With rev-vdW-DF2, we obtain for the surface reaction Rh(acac)3* -> Rh(CH3C(O)CHC(CH2)O)(acac)2* + H* on the (211) surface of Rh precovered with 10.1 H per nm² (1.78 nm² cell, acac: acetylacetonate) a dTS(C-H), breaking bond of 1.42 Å, an abs(ν_imag) at the TS, rigid slab of 701 1/cm, a net charge on the adsorbate at the saddle point (Bader partitioning) of 0.05 e and a zero-point energy contribution to the forward activation barrier of -0.15 eV.

With rev-vdW-DF2, we obtain for the reaction Ir(MeCp)(chd)* → Ir(cyclo[C(CH2)CHCHCHCH])(chd)* + H* on Ir(211) precovered with 5.5 H per nm² (1.82 nm² cell, chd: 1,3-cyclohexadiene) a dTS(C-H), breaking bond of 1.46 Å, an abs(ν_imag) at the TS, rigid slab of 743 1/cm, a net charge on the adsorbate at the saddle point (Bader partitioning) of -0.22 e and a zero-point energy contribution to the forward activation barrier of -0.17 eV.

Calculations on the reaction HCOOH* → COOH* + H* on Ru(0001) precovered with 1.9 (MeCp) per nm² (1.59 nm² cell) with rev-vdW-DF2 yield a dTS(C-H), breaking bond of 1.38 Å, an abs(ν_imag) at the TS, rigid slab of 448 1/cm, a net charge on the adsorbate at the saddle point (Bader partitioning) of -0.64 e and a zero-point energy contribution to the forward activation barrier of -0.12 eV.

With rev-vdW-DF2, we obtain for CH3CH2CH2* → CH3CH2CH* + H* on the Al-terminated D0₂₃ ZrAl3(110) surface a dTS(C-H), breaking bond of 1.65 Å, an abs(ν_imag) at the TS, rigid slab of 1229 1/cm, a net charge on the adsorbate at the saddle point (Bader partitioning) of -1.43 e and a zero-point energy contribution to the forward activation barrier of -0.16 eV.

With rev-vdW-DF2, we obtain for the reaction MoCp(CO)2(NO)* → Mo(cyclo[CCHCHCHCH])(CO)2(NO)* + H* on Mo(110) precovered with 4.6 NH per nm² (surface cell area 1.75 nm²) (remark: the barrier may be far too high, as the path may not begin at the reactant's lowest pose) a dTS(C-H), breaking bond of 1.45 Å, an abs(ν_imag) at the TS, rigid slab of 1002 1/cm, a net charge on the adsorbate at the saddle point (Bader partitioning) of -2.64 e and a zero-point energy contribution to the forward activation barrier of -0.17 eV.

Calculations on cyclo[CCH2CH2CHCCHCH2CH](ads) + O(ads) → cyclo[CCHCH2CHCCHCH2CH](ads) + OH(ads) on Pt(111) with rev-vdW-DF2 yield a dTS(C-H), breaking bond of 1.41 Å, a length of the forming H-O bond in the transition state of 1.18 Å, an abs(ν_imag) at the TS, rigid slab of 1228 1/cm, a net charge on the adsorbate at the saddle point (Bader partitioning) of -0.52 e and a zero-point energy contribution to the forward activation barrier of -0.17 eV.